When BiMgSr2Sb (Cmc21) is calculated with r2SCAN+rVV10, the Bi quadrupolar coupling magnitude is 230 MHz, the highest nuclear quadrupole resonance frequency of bismuth is 35.4 MHz, the electric field gradient (EFG) Vzz at antimony nuclei is -9.21 ×10²¹ V/m², the ηQ(Sb) is 0.09, the Sb quadrupolar coupling magnitude is 121 MHz and the highest nuclear quadrupole resonance frequency of antimony is 36.2 MHz. We ran r2SCAN on PtBaNa2H8 (P-3m1) and found that its Ba quadrupolar coupling magnitude is 44.7 MHz and its highest nuclear quadrupole resonance frequency of barium is 22.4 MHz.